Calculated properties

At the DFT-LDA level, WZ indium arsenide (remark: doubtful) shows an elastic constant C44 of 21.87 GPa, a Poisson's ratio νH in the Hill approximation of 0.314, an empirically predicted hardness HV of 3.856 GPa, a longitudinal acoustic velocity (polycrystalline average) of 4.041 km/s, a speed of sound (shear waves, polycrystal) of 2.105 km/s and a Debye temperature ΘD from the average sound velocity of 232.8 K. In the lab, InAs (F-43m) shows a Poisson's ratio of 0.3, a longitudinal speed of sound of 4.28 km/s and a transverse speed of sound of 2.35 km/s. In the lab, InAs (zinc blende, F-43m) shows a microindentation hardness of 330 kgf/mm², or 3.24 GPa (20 g load, PMT-3 microhardness tester) and a Debye temperature of 247 K.

At the PBE+U level, Sn2Au7Gd3Li2 (space group Pnnm, orthorhombic) shows a cell length a of 9.315 angstrom, a lattice parameter b of 14.03 angstrom and a length of lattice vector c of 4.554 angstrom.

According to PET-OMat-S+D3(BJ) (machine-learned potential), ZrHf2S6 (space group C2/m, monoclinic) ((001)-plane biaxial strain: -1.5%) has a wavenumber of the lowest-lying optical phonon at the Brillouin zone centre (negative if imaginary) of 56.54 1/cm.

At the r2SCAN meta-GGA level, PbSrP (space group P-6m2, hexagonal) (under 2 GPa pressure) shows a near-Fermi-level density of states (DOS, window half-width ≈ 0.2 eV) of 0.289 states/eV per atom and an average vF of 7.071 10⁵ m/s.